| crystal | symmetry | system | theory | ΔE_sub [eV] |
|---|---|---|---|---|
| Ba2Pd3Ga4Sn | C222 | Sr substituting for Ba, 1 in 6 | PBEsol | -0.13 |
| trirutile MgTa2O6 | - | Sc_Ta center, substituted fraction x = 1/8 | r2SCAN | 4.01 |
| B4 U1 W1 | No. 65 | Hf_U center, substituted fraction x = 1/4 | SevenNet-l3i5 (machine-learned potential) | -0.30 |
| zircon-type ZrSiO4 | - | Se_Si center, substituted fraction x = 1/6 | PET-OMat-S (machine-learned potential) | 7.90 |
| CsCl-type RhIn | - | Bi_In center, substituted fraction x = 1/16 | r2SCAN | 2.10 |
| Au1 Cu4 Zn4 | No. 139 | Hg_Zn center, substituted fraction x = 1/12 | SevenNet-0 (machine-learned potential) | 0.76 |
| Ag1 Ba1 Pd1 Sb2 | No. 67 | Bi_Sb center (4-fold site), substituted fraction x = 1/12 | PBEsol | 0.36 |
| Nb1 S1 | No. 156 | Ba_Nb center, substituted fraction x = 1/18 | r2SCAN | 2.30 |